Cl-covered Ge(111), reaction H(g) + Cl* → HCl(g) (abstraction by a radical) at a surface Ge atom, 1.25 nm² cell | HSE06-D3(BJ)//r2SCAN+rVV10 with a ωB97M-V cluster correction (remark: not checked against measurements) | adsorption energy before reaction (negative if bound) 0.02 eV | reaction energy (from the separated reactants to the separated products) -0.93 eV | reaction energy (from the separated reactants to the adsorbed products, before desorption) -1.09 eV | desorption energy of the gaseous product 0.16 eV
surface dissociation step AlI3* + * → AlI2* + I* on Al/Sc-terminated Al3Sc(111) | RPBE//rev-vdW-DF2 (remark: this method puts whole depositions too far uphill) | reaction energy (each species adsorbed separately) -0.08 eV
Mo(110)-(2×1) with 0.5 ML of O in threefold hollow sites, I atom (bonded to C, and to 2 Mo of the surface) of intact adsorbed EtI, surface concentration Γ = 0.89 nm⁻² | r2SCAN ΔSCF on r2SCAN+rVV10 geometries (remark: not checked against measurements) | core-level I 3d5/2 binding-energy shift (relative to I bonded to C in gaseous EtI, after adding the adsorbate-free surface's work function) -0.69 eV | initial-state part of the I 3d5/2 shift (relative to I bonded to C in gaseous EtI, after adding the adsorbate-free surface's work function) 2.20 eV | final-state (screening) part of the I 3d5/2 shift (relative to I bonded to C in gaseous EtI, after adding the adsorbate-free surface's work function) -2.89 eV
clean Si(001)-2×1, band of the bend of SiH bonded to three Si (2 modes per cell) at the reacting site after the step Si2H6(g) → Si2H5* + H* (at neighbouring atoms of two dimers in one row (bare Si and bare Ge)), 2.4 nm² cell | DFT-PBEsol (remark: not checked against measurements; the product may have lower forms) | infrared intensity (per cell, field normal to the surface) 0.0 km/mol
TS2 for Si–O bond cleavage in Si(OH)2F-OSi(OH)3 (SiO2 cluster model) by aqueous OH⁻, 6 further explicit waters, etchant at 1 mol/L, associative path; at this point: Si-O breaks | B3LYP-D4/C-PCM | Si-O distance (bond to the leaving group) 2.328 Å | magnitude of the imaginary frequency 151 cm-1
α-cristobalite SiO2(101) with 4.9 single silanols per nm², etch step (*O)3SiCl + HF(g) → (*O)3SiF + HCl(g) (HF replacing Cl), 1.63 nm² cell | HSE06-D3(BJ)//r2SCAN+rVV10 with a ωB97M-V cluster correction (remark: r2SCAN+rVV10 missed its lab check on barriers; a higher saddle may lie on the way) | activation barrier (from the adsorbed state) 1.93 eV | transition-state energy (relative to the separated reactants) 1.25 eV | reverse barrier (from the adsorbed products) 2.06 eV
clean Ru(0001), surface Ru atom (bonded to 9 Ru, and to Cl and Si of the adsorbate; level with the adsorbate-free surface's top heavy atom) beside intact adsorbed SiCl2, surface concentration Γ = 0.99 nm⁻² | RPBE ΔSCF on r2SCAN+rVV10 geometries (remark: its lab check passed, but had no case like this; at best metastable, as a reacted form is lower) | core-level Ru 3d5/2 binding energy (from the Fermi level, calibrated to one measured line) 279.77 eV | core-level Ru 3d5/2 binding-energy shift (relative to the substrate's own line) -0.23 eV
H* + BF* → B* + HF* on Ir(211) | harmonic transition-state theory on r2SCAN+rVV10//rev-vdW-DF2 (remark: the same calculation in rev-vdW-DF2 missed its lab check on barriers) | log10 of the forward rate constant in s⁻¹ (200 °C, per site at unit coverages) -9.5 | log10 of the forward rate constant in s⁻¹ (300 °C, per site at unit coverages) -5.5 | log10 of the forward rate constant in s⁻¹ (400 °C, per site at unit coverages) -2.7 | log10 of the backward rate constant in s⁻¹ (300 °C, per site at unit coverages) 10.1
W_Ta substitutional defect in amorphous Ta50Si20N30, averaged over sites | PBEsol on r2SCAN geometries (remark: not checked against measurements; a learned potential made the glass; sites were chosen for an easy hop of the host's atom) | binding energy to a neighbouring Ta vacancy (positive if they attract) -0.18 eV
an isolated pair of neutral B and V atoms, lowest electronic state found, relative to the separate atoms | scalar-relativistic MP2 (remark: not checked against measurements) | interaction energy (1.6 Å apart) -2.206 eV
amorphous InGaZnO4, In atom (neighbours O at 2.07, 2.10, 2.13, 2.20, 2.28 and 2.62 Å; nearest metal Zn at 3.02 Å; 5.27 Å from the defect) at an O vacancy (charge +1; the missing O was bonded to 1 In, 1 Ga and 1 Zn; nearest metals Zn at 1.9 Å, Ga at 2.0 Å, In at 2.6 Å, Ga at 2.6 Å and In at 2.9 Å) | HSE06 on r2SCAN geometries (remark: not checked against measurements; a learned potential made the glass; it may ionize in a larger cell; this method's Ga and In couplings were 30 to 70% too small in two measured radicals; the isotropic part lacks core polarization; this form is never the stable one in HSE06) | isotropic ¹¹⁵In hyperfine coupling 132 MHz | principal ¹¹⁵In hyperfine value (smallest in size) 129 MHz | principal ¹¹⁵In hyperfine value (middle in size) 129 MHz | principal ¹¹⁵In hyperfine value (largest in size) 138 MHz
the reaction SiClF2* → SiClF* + F* on Si-terminated PtSi(011) (axes b < a < c) | harmonic transition-state theory on RPBE//rev-vdW-DF2 | log10 of the forward rate constant in s⁻¹ (200 °C) 2.7 | log10 of the forward rate constant in s⁻¹ (300 °C) 4.5 | log10 of the forward rate constant in s⁻¹ (400 °C) 5.7 | log10 of the backward rate constant in s⁻¹ (300 °C, per site at unit coverages) 4.2
CH3C(CH)NCCH3(a) → CH3C(CH)N(a) + CH3C(a) at the Si-terminated CoSi2(111) surface | optB88-vdW//rev-vdW-DF2 (remark: not checked against measurements) | reaction energy (each species adsorbed separately) 0.26 eV
Br-substituted a-HfO2 (initially bare, 5.0 O nm⁻² replaced, 2 Br for each), 1.20 nm² supercell | r2SCAN+rVV10 (remark: a rebuilt layer, which a real surface needn't reach; one patch of a glass that a learned potential made) | shift of the vacuum level from the unmodified surface (against the potential deep in the slab) 1.12 eV
tetragonal (P42/nmc) ZrO2 with Gd on 6.25% of the cation sites and compensating vacancies on 1.56% of the O sites, clamped to the polar phase's (001) plane at -2% biaxial strain, in its own lowest orientation, one quasi-random Zr30Gd2O63 cell | DFT (r2SCAN) (remark: the same calculation in r2SCAN+rVV10 missed its lab check) | energy relative to the polar Pca21 film -7.1 meV per formula unit
oxygen in-diffusion at Nb(110), 1.6 O atoms/nm², from the lowest-energy site within 2.15 Å below the surface to the lowest-energy site at a depth of 2.15–4.3 Å | BEEF-vdW on rescaled rev-vdW-DF2 geometries | overall barrier (without zero-point energy) 0.83 eV